First-principles data

compound & symmetry & case & method & remark & result \\
\hline
Sr₂ZnAsN & P2₁/m & - & r2SCAN+rVV10 & - & mean atomic volume 22.3 A^3/atom \\
ZrOTe & P4/nmm & - & r²SCAN & - & B0 43 GPa \\
tricalcium aluminate & I4/mmm & - & the study of doping limits (r2SCAN, against HSE06's band edges) & - & n-type doping limit (E_CBM − EF) 0.68 eV; p-type Fermi-level pinning energy above the valence-band maximum 0.32 eV \\
BaV2O6 & C222 & (001) surface & the study of adsorption in HSE06 (starting from r2SCAN's structures) & - & energy of adsorption of OH from the Heyd–Scuseria–Ernzerhof (HSE06) functional 2.26 eV \\
K2ZnBr3Cl & P21/m & - & r2SCAN+rVV10 & - & crystallographic density Dx 3.23 g/cm^3; signed distance to the hull of all other phases (positive above) 5 meV per atom; cohesive energy 3.01 eV/atom \\
In₂₄CrAs₇Te₂₄ & Cm & - & r2SCAN+rVV10 & - & largest local moment 3.70 μ_B; Js 0.00 T; FM stabilisation energy against the most favourable competing order -10 meV per magnetic atom \\
ErCoSi₂ & Cmcm & - & r²SCAN & - & shear modulus 65 GPa; Young's modulus 169 GPa \\
VCu2 & Cmme & - & r²SCAN & - & ΔHf 0.01 eV/atom \\
CdZn₂Se₃ & Imm2 & - & r2SCAN+rVV10 & - & shear modulus 23 GPa; Young's modulus 62 GPa \\
Bi2OSe2 & P4/nmm & - & rev-vdW-DF2 & - & exfoliation energy normalised by in-plane area 32.2 meV/Å^2 \\
CeNiRu₂B₂ & Cmmm & (201) surface & r²SCAN & on (201), O next to Ce and Ru, H to Ru & r2SCAN H₂O* dissociation barrier 0.28 eV; ETS(H₂O dissociation, r²SCAN) -0.604 eV \\
Cs₂ZrTe₃O₁₂ & R3̄m & face: (0 0 1) & r2SCAN+rVV10 & - & surface energy γ of the (001) face with its energetically favored termination 1.09 J m⁻² \\
Sc₁₆GaGe₇Se₃₂ & P4̄3m & - & HSEsol & - & crystallographic density Dx 4.57 g/cm^3; signed distance to the hull of all other phases (positive above) 98 meV per atom \\
Ag₄₀Au₁₅Al & P1 & Al in dilute solid solution & r²SCAN & with the Al on Ag & dopant solution energy -0.41 eV; dopant ΔH_sol at saturation 0.34 eV; change in supercell volume induced by a single dopant atom -3.0 Å^3; vacancy–solute binding energy Eb 0.10 eV \\
TiTa₂C₃ & P3̄m1 & - & r²SCAN & - & computed bandgap 0.00 eV \\
AgC₆N₅H₄ & P1̄ & - & HSE & - & computed minimum direct band gap 4.07 eV; bandgap calculated with spin–orbit coupling (SOC) 3.99 eV \\
CaMnSnO₄ & Imma & - & r2SCAN+U & - & largest local moment 4.26 μ_B; Js 0.00 T; FM stabilisation energy against the most favourable competing order -3 meV per magnetic atom \\
Re2N & P63/mmc & (0001) surface & r²SCAN & - & work function 5.79 eV \\
LaAg₃Au & P2₁/m & - & r²SCAN & - & computed bandgap 0.00 eV \\
Mn5FeCo6 & Cmmm & (100) surface & r²SCAN & - & surface energy per unit area 2.44 J m⁻² \\
spiroffite-type Co₂Te₃O₈ & - & - & r2SCAN+rVV10 & - & mean atomic volume 14.2 A^3/atom \\
InSe3 & P1 & - & r²SCAN & - & crystallographic density Dx 4.79 g/cm^3; signed distance to the hull of all other phases (positive above) 56 meV per atom; cohesive energy 2.87 eV/atom \\
In₇SbAs₈S₃₂ & I4̄ & - & DD-RSH-CAM with spin-orbit coupling & - & computed bandgap 2.19 eV \\
RbCd₄As₃ & R3̄m & (101̄4) surface & r²SCAN & - & ionization energy 3.78 eV \\